formula & space group & functional & formation energy [eV/atom] \\
\hline
orthorhombic bismuth metasilicate & Cmc2$_{1}$, orthorhombic & HSE06 & -1.8 \\
HZO (HfZrO$_{4}$) & Pc, monoclinic & HSE06 & -3.6 \\
Hf$_{4}$ZrN$_{6}$ & Cmcm, orthorhombic & r²SCAN & -1.9 \\
Mg$_{2}$HfB$_{6}$ & Cmmm, orthorhombic & PBEsol & -0.4 \\
WSi$_{12}$As$_{6}$ & P$\bar{1}$, triclinic & r²SCAN & 0.2 \\
Ga$_{4}$AsP$_{3}$ & P$\bar{4}$3m, cubic & r²SCAN & -0.5 \\
Li$_{2}$W$_{4}$O$_{8}$I$_{3}$Br$_{7}$ & P$\bar{1}$, triclinic & r2SCAN+rVV10 & -1.5 \\
PbAs$_{2}$O$_{6}$ & P6$_{3}$/mcm, hexagonal & r²SCAN & -1.4 \\
Fe$_{6}$Be$_{3}$Ga$_{2}$Si$_{5}$ & P4/mmm, tetragonal & PBEsol & -0.4 \\
Na$_{3}$C$_{6}$S & Immm, orthorhombic & PBEsol & -0.3 \\
BiTa$_{2}$O$_{6}$ & P4/mmm, tetragonal & PBEsol & -2.3 \\
Li$_{3}$Zr$_{2}$TiRh$_{3}$Sn$_{2}$Ge & I$\bar{4}$m2, tetragonal & r2SCAN+rVV10 & -0.8 \\